Simulation summary

[r²SCAN+rVV10 with HSE06 band edges] Ba5SnTe6 [C2/m, monoclinic], V_Ba, 2a site (0, 0, 0), most favorable growth conditions for the defect (remark: further charges may be stable): charge-state +4 formation energy (E_F at the VB maximum) = 0.15 eV, charge-state +3 formation energy (E_F at the VB maximum) = 0.57 eV, charge-state +2 formation energy (E_F at the VB maximum) = 0.84 eV
[r²SCAN with HSE06 band edges] Ag2Ta4O11 [R-3c, rhombohedral], Ta_Ag, host decomposition products as atomic reservoirs (remark: further charges may be stable): charge-state +3 formation energy (E_F at the VB maximum) = -1.38 eV
[r²SCAN with HSE06 band edges] tetragonal scheelite bismuth orthovanadate, Sn_Bi, in the growth limit that most favours this defect: charge-state +1 formation energy (E_F at the VB maximum) = -0.72 eV, charge-state 0 formation energy (E_F at the VB maximum) = 1.63 eV, charge-state -1 formation energy (E_F at the VB maximum) = 3.45 eV
[r²SCAN with HSE06 band edges] CuNbO3 [C2/m, monoclinic], V_Nb, Wyckoff site 4h, x = 0, y = 0.2, z = 0.5, growth conditions giving the lowest defect formation energy: charge-state 0 formation energy (E_F at the VB maximum) = 5.91 eV, charge-state -5 formation energy (E_F at the VB maximum) = 8.99 eV
[r²SCAN+rVV10 with HSE06 band edges] thulium oxide iodide [P4/nmm, tetragonal], Eu_Tm, in the growth limit that most favours this defect: charge-state 0 formation energy (E_F at the VB maximum) = 0.84 eV
[r²SCAN with HSE06 band edges] monoclinic indium orthotantalate, V_Ta, in the growth limit that most favours this defect: charge-state +3 formation energy (E_F at the VB maximum) = 4.08 eV
[r²SCAN with HSE06 band edges] RbBiCr4O14 [P21/c, monoclinic], Pb_Bi, host decomposition products as atomic reservoirs: charge-state +1 formation energy (E_F at the VB maximum) = -0.24 eV
[r²SCAN with HSE06 band edges] Ba2Ga6O11 [Pnnm, orthorhombic], Cl_O, Wyckoff site 4g, x = 0.06, y = 0.3, z = 0, growth conditions minimizing the defect's E_form (remark: further charges may be stable): charge-state +1 formation energy (E_F at the VB maximum) = -1.15 eV
[r²SCAN with HSE06 band edges] Sr3WN4 [Pmn21, orthorhombic], Nb_W, in the growth limit that most favours this defect: charge-state 0 formation energy (E_F at the VB maximum) = 1.53 eV
[r²SCAN with HSE06 band edges] calcite-type indium orthoborate, In_i, in the growth limit that most favours this defect (remark: further charges may be stable): charge-state +2 formation energy (E_F at the VB maximum) = -0.82 eV
[r²SCAN+rVV10 with HSE06 band edges] α-GeTe [R3m], Gd on Ge's site, in the growth that favours it most: charge-state +1 formation energy (E_F at the VB maximum) = 0.87 eV, charge-state 0 formation energy (E_F at the VB maximum) = 1.60 eV, charge-state -1 formation energy (E_F at the VB maximum) = 2.74 eV
[r²SCAN with HSE06 band edges] strontium tin oxide [Imma, orthorhombic], V_Sn, in the growth limit that most favours this defect (remark: The perfect crystal gains by a distortion that a defect or a carrier set off in another calculation, so it is probably unstable at 0 K, and these numbers are for the undistorted form): charge-state +3 formation energy (E_F at the VB maximum) = 3.04 eV, charge-state +2 formation energy (E_F at the VB maximum) = 4.15 eV, charge-state +1 formation energy (E_F at the VB maximum) = 5.18 eV, charge-state 0 formation energy (E_F at the VB maximum) = 6.54 eV, charge-state -1 formation energy (E_F at the VB maximum) = 8.43 eV, charge-state -2 formation energy (E_F at the VB maximum) = 10.21 eV
[r²SCAN with HSE06 band edges] scandium orthovanadate [Cmcm, orthorhombic], Sc_V, in the growth limit that most favours this defect: charge-state +4 formation energy (E_F at the VB maximum) = -1.37 eV, charge-state +3 formation energy (E_F at the VB maximum) = -1.18 eV, charge-state +1 formation energy (E_F at the VB maximum) = 1.56 eV, charge-state -1 formation energy (E_F at the VB maximum) = 6.93 eV, charge-state -2 formation energy (E_F at the VB maximum) = 8.77 eV
[r²SCAN with HSE06 band edges] double perovskite Sr2DyNbO6, V_Nb, in the growth limit that most favours this defect: charge-state +2 formation energy (E_F at the VB maximum) = 3.94 eV, charge-state +1 formation energy (E_F at the VB maximum) = 5.60 eV, charge-state 0 formation energy (E_F at the VB maximum) = 7.31 eV, charge-state -1 formation energy (E_F at the VB maximum) = 9.28 eV
[r²SCAN with HSE06 band edges] alpha-hafnium tungstate, W_Hf, in the growth limit that most favours this defect: charge-state +2 formation energy (E_F at the VB maximum) = -4.98 eV, charge-state +1 formation energy (E_F at the VB maximum) = -1.96 eV, charge-state 0 formation energy (E_F at the VB maximum) = 1.68 eV, charge-state -1 formation energy (E_F at the VB maximum) = 5.98 eV, charge-state -2 formation energy (E_F at the VB maximum) = 12.05 eV
[r²SCAN with HSE06 band edges] CuAuGa2O4 [P-6m2, hexagonal], Mg_Ga, in the growth limit that most favours this defect: charge-state 0 formation energy (E_F at the VB maximum) = 0.51 eV, charge-state -1 formation energy (E_F at the VB maximum) = 0.57 eV
[r²SCAN with HSE06 band edges] Li7NbO6 [R3, rhombohedral], Ti_Nb, in the growth limit that most favours this defect (remark: The perfect crystal gains by a distortion that a defect or a carrier set off in another calculation, so it is probably unstable at 0 K, and these numbers are for the undistorted form): charge-state 0 formation energy (E_F at the VB maximum) = 0.93 eV, charge-state -1 formation energy (E_F at the VB maximum) = 2.71 eV
[r²SCAN with HSE06 band edges] BiZn2VO6 [P-1, triclinic], Al_Zn, 2i site, fractional coordinates 0.28, 0.91, 0.59, growth regime where this defect forms most readily (remark: further charges may be stable): charge-state 0 formation energy (E_F at the VB maximum) = 1.44 eV
[r²SCAN with HSE06 band edges] hexagonal Li3P [P63/mmc], interstitial Cu, in the growth that favours it most: charge-state +2 formation energy (E_F at the VB maximum) = 0.31 eV, charge-state +1 formation energy (E_F at the VB maximum) = -0.17 eV, charge-state 0 formation energy (E_F at the VB maximum) = 1.10 eV
[r²SCAN+rVV10 with HSE06 band edges] LiMg2InSe4 [Pmn21, orthorhombic], Mn_Mg, in the growth limit that most favours this defect: charge-state +3 formation energy (E_F at the VB maximum) = 0.56 eV, charge-state +2 formation energy (E_F at the VB maximum) = -0.06 eV, charge-state +1 formation energy (E_F at the VB maximum) = -0.28 eV, charge-state 0 formation energy (E_F at the VB maximum) = 0.07 eV
[r²SCAN with HSE06 band edges] Ruddlesden-Popper SrLa2Al2O7, vanadium incorporated on the Al sublattice, in the growth limit that most favours this defect: charge-state +2 formation energy (E_F at the VB maximum) = -4.95 eV, charge-state +1 formation energy (E_F at the VB maximum) = -2.77 eV, charge-state 0 formation energy (E_F at the VB maximum) = 0.15 eV
[r²SCAN with HSE06 band edges] Sc11Nb3O24 [P1], Ti on Nb's site, site 1a at 0.1 0.58 0.29, in the growth that favours it most (remark: further charges may be stable): charge-state 0 formation energy (E_F at the VB maximum) = 1.60 eV, charge-state -1 formation energy (E_F at the VB maximum) = 2.50 eV
[r²SCAN with HSE06 band edges] BaZr(BO3)2 [R-3], La on Ba's site, in the growth that favours it most (remark: further charges may be stable): charge-state +1 formation energy (E_F at the VB maximum) = -3.10 eV, charge-state -3 formation energy (E_F at the VB maximum) = 19.49 eV
[r²SCAN+rVV10 with HSE06 band edges] ordered Mg0.4Cd0.6Se [I-4m2, tetragonal], Cd_i, in the growth limit that most favours this defect (remark: further charges may be stable): charge-state +2 formation energy (E_F at the VB maximum) = -1.56 eV, charge-state +1 formation energy (E_F at the VB maximum) = 0.56 eV, charge-state 0 formation energy (E_F at the VB maximum) = 2.78 eV